{"compound": "antipolar orthorhombic Pbca Hf₀.₅Zr₀.₅O₂ with an yttrium cation fraction of 6.25% and a compensating oxygen-vacancy concentration of 1.56% of O sites", "system": "epitaxially strained to the (001) plane of the polar phase at +2% biaxial strain, in its own lowest-energy orientation, single Hf₁₅Zr₁₅Y₂O₆₃ SQS", "method": "DFT-LDA", "remark": "not checked against measurements", "relative energy (polar Pca2_1 film = 0) [meV per formula unit]": -23.5}
{"compound": "non-polar orthorhombic (Pbcn) HfO2", "system": "clamped to the polar phase's (001) plane at 0% biaxial strain, in its own lowest orientation", "method": "DFT-LDA", "remark": "not checked against measurements", "relative energy (polar Pca2_1 film = 0) [meV per formula unit]": 136.3}
{"compound": "antipolar orthorhombic (Pbca) ZrO2", "system": "clamped to the polar phase's (111) plane at +3% biaxial strain, in its own lowest orientation", "method": "r2SCAN+rVV10", "remark": "not checked against measurements", "relative energy (polar Pca2_1 film = 0) [meV per formula unit]": 6.6}
{"compound": "Ba-doped polar orthorhombic HfO₂ (Pca2₁) with Ba on 3.12% of cation sites and charge-compensating vacancies on 1.56% of O sites", "system": "epitaxially strained to the (001) plane of the polar phase at 0% biaxial strain, in its own lowest-energy orientation, single Hf₃₁BaO₆₃ SQS", "method": "r2SCAN meta-GGA", "remark": "not checked against measurements", "relative energy (polar Pca2_1 film = 0) [meV per formula unit]": 0.0}
{"compound": "antipolar orthorhombic Pbca Hf₀.₅Zr₀.₅O₂ with a gallium cation fraction of 6.25% and a compensating oxygen-vacancy concentration of 1.56% of O sites", "system": "epitaxially strained to the (001) plane of the polar phase at -3% biaxial strain, in its own lowest-energy orientation, single Hf₁₅Zr₁₅Ga₂O₆₃ SQS", "method": "r2SCAN meta-GGA", "remark": "not checked against measurements", "relative energy (polar Pca2_1 film = 0) [meV per formula unit]": -65.2}
{"compound": "tetragonal (P42/nmc) Hf0.5Zr0.5O2 with Ca on 3.12% of the cation sites and compensating vacancies on 1.56% of the O sites", "system": "clamped to the polar phase's (111) plane at -3% biaxial strain, in its own lowest orientation, one quasi-random Zr16Hf15CaO63 cell", "method": "HSE06 on r2SCAN+rVV10 geometries", "remark": "the same calculation in r2SCAN+rVV10 missed its lab check; the tetragonal cell is distorted, and is tetragonal only on average", "relative energy (polar Pca2_1 film = 0) [meV per formula unit]": -40.7}
{"compound": "Sr-doped polar orthorhombic ZrO₂ (Pca2₁) with Sr on 3.12% of cation sites and charge-compensating vacancies on 1.56% of O sites", "system": "epitaxially strained to the (111) plane of the polar phase at -3% biaxial strain, in its own lowest-energy orientation, single Zr₃₁SrO₆₃ SQS", "method": "DFT-LDA", "remark": "not checked against measurements", "relative energy (polar Pca2_1 film = 0) [meV per formula unit]": -0.3}
{"compound": "antipolar orthorhombic Pbca ZrO₂ with a scandium cation fraction of 6.25% and a compensating oxygen-vacancy concentration of 1.56% of O sites", "system": "epitaxially strained to the (111) plane of the polar phase at -3% biaxial strain, in its own lowest-energy orientation, single Zr₃₀Sc₂O₆₃ SQS", "method": "DFT-LDA", "remark": "not checked against measurements", "relative energy (polar Pca2_1 film = 0) [meV per formula unit]": -15.6}